Compound & Symmetry & Case & Theory & Remark & Result \\
\hline
orthorhombic Ru4NiPdAl4 & Amm2, no. 38 & -1.5% uniaxial strain along [001], other dimensions held & r2SCAN & - & lowest optical phonon frequency at Γ (imaginary shown as negative) -41.37 cm^-1 \\
tetragonal TiGeO4 & I-4m2, no. 119 & - & HSE06 & doubtful: it includes the strain energy of another functional's geometry & excess enthalpy over a mechanical mixture of I41/amd TiO2 and I41/amd GeO2 16.84 meV per atom \\